DFT results

According to WC, the (100) surface of LiCu3 (I4/mmm) (9.1 Å film) (remark: doubtful: it includes the strain energy of another functional's geometry) has a surface energy per unit area of 1.3 J/m².
At the DFT-PBEsol level, the (11-20) surface of GaAlN2 (P3m1) (6.3 Å film) shows a surface energy per unit area of 2.1 J/m².
At the MACE-MPA-0 (machine-learned potential) level, AgY (110) (Pm-3m) (10.1 Å film) shows a surface energy per unit area of 0.9 J/m².
At the DFT-PBE level, Cd2AsCl (11-20) (P3m1) (4.5 Å film) shows a surface energy per unit area of 0.1 J/m².
At the PET-MAD-S 1.6+D3(BJ) (machine-learned potential) level, orthorhombic AgInS2 (010) (4.1 Å film) shows a surface energy per unit area of 0.5 J/m².
According to vdW-DF2, NaTl (110) (Pm-3m) (13.6 Å film) (remark: doubtful: it includes the strain energy of another functional's geometry) has a surface energy per unit area of 0.4 J/m².
At the RPBE level, TiNiSi4 (11-20) (R-3m) (3.7 Å film) (remark: doubtful: it includes the strain energy of another functional's geometry) shows a surface energy per unit area of 1.3 J/m².
According to AM05, NbSiC2 (11-20) (R3m) (8.0 Å film) (remark: doubtful: it includes the strain energy of another functional's geometry) has a surface energy per unit area of 1.9 J/m².
At the DFT-PBEsol level, ordered SrZr0.5Ti0.5O3 (100) (I4/m) (11.2 Å film) shows a surface energy per unit area of 1.1 J/m².
At the DFT-PBE level, ε-Ag3Sn (100) (Pmmn) (11.9 Å film) (remark: doubtful: it includes the strain energy of another functional's geometry) shows a surface energy per unit area of 0.5 J/m².
At the PET-MAD-S 1.6 (machine-learned potential) level, ordered In0.5Al0.5P0.5Sb0.5 (11-20) (R3m) (4.3 Å film) shows a surface energy per unit area of 0.5 J/m².
According to DFT-r2SCAN, the (110) surface of ZrPtGe (F-43m) (10.8 Å film) (remark: doubtful: it includes the strain energy of another functional's geometry) has a surface energy per unit area of 2.1 J/m².
In experiments on Si3N4 (phase not stated), the mean surface energy is 1.8 J/m² (clean powder surface). According to DFT-PBE, beta-Si3N4 (0001) (4.4 Å film) (remark: doubtful: it includes the strain energy of another functional's geometry) has a surface energy per unit area of 2.9 J/m².
At the optB86b-vdW level, ordered Ca0.5Ba0.5S (11-20) (R-3m) (8.5 Å film) (remark: doubtful: it includes the strain energy of another functional's geometry) shows a surface energy per unit area of 0.9 J/m².
At the DFT-PBE level, rock salt HfN (001) (Fm-3m) (4.5 Å film) (remark: doubtful: it includes the strain energy of another functional's geometry) shows a surface energy per unit area of 1.4 J/m².
At the DFT-PBE level, PtBi2 (100) (I4/mmm) (8.5 Å film) (remark: doubtful: it includes the strain energy of another functional's geometry) shows a surface energy per unit area of 0.5 J/m².
According to WC, delta′-NbN (10-10) (10.1 Å film) (remark: doubtful: it includes the strain energy of another functional's geometry) has a surface energy per unit area of 2.4 J/m².
At the DFT-PBE level, the (0001) surface of ilmenite-type MgSnO3 (R-3) (9.5 Å film) shows a surface energy per unit area of 0.8 J/m².
According to r2SCAN+rVV10, zinc blende BP (110) (6.4 Å film) has a surface energy per unit area of 2.3 J/m².
At the DFT-PBE level, Al4GeO8 (001) (C2/m) (22.8 Å film) shows a surface energy per unit area of 1.4 J/m².
At the DFT-PBEsol level, AgCu2Al3O6 (100) (C2/m) (12.9 Å film) shows a surface energy per unit area of 2.8 J/m².
At the PET-OMat-S (machine-learned potential) level, NiP (010) (Pbca) (10.3 Å film) shows a surface energy per unit area of 0.8 J/m².
According to DFT-PBEsol, the (10-10) surface of LiCaP (P-62m) (18.0 Å film) has a surface energy per unit area of 1.1 J/m².
Experiment gives Al2O3 (R-3c) a mean surface energy of 1 J/m² (from equilibrium with liquid nickel, sessile drop). According to DFT-r2SCAN, α-Al2O3 (0001) (R-3c) (8.7 Å film) (remark: doubtful: it includes the strain energy of another functional's geometry) has a surface energy per unit area of 1.9 J/m².
At the rigid-ion Morse (force field) level, ZrSiO4 (100) (I-4m2) (7.5 Å film) shows a surface energy per unit area of 1.7 J/m².
At the WC level, NbW (010) (Cmmm) (20.5 Å film) (remark: doubtful: it includes the strain energy of another functional's geometry) shows a surface energy per unit area of 2.9 J/m².
According to DFT-PBE, CsTlClBr (110) (P4mm) (3.4 Å film) has a surface energy per unit area of 0.1 J/m².
According to DFT-PBE, NiAs-type CrTe (11-20) (6.1 Å film) (remark: doubtful: it includes the strain energy of another functional's geometry) has a surface energy per unit area of 0.5 J/m².
According to PBEsol+D3(BJ), Al2B2As3Sb (010) (Cm) (7.4 Å film) (remark: doubtful: it includes the strain energy of another functional's geometry) has a surface energy per unit area of 1.0 J/m².
According to DFT-PBEsol, O2-LiCoO2 (11-20) (P6_3mc) (4.2 Å film) has a surface energy per unit area of 2.2 J/m².
According to DFT-PBE, the (100) surface of VWSi4 (C2/m) (3.9 Å film) has a surface energy per unit area of 2.2 J/m².
At the DFT-r2SCAN level, the (11-20) surface of Ti2Pt2GeSi (R3m) (6.2 Å film) (remark: doubtful: it includes the strain energy of another functional's geometry) shows a surface energy per unit area of 2.2 J/m².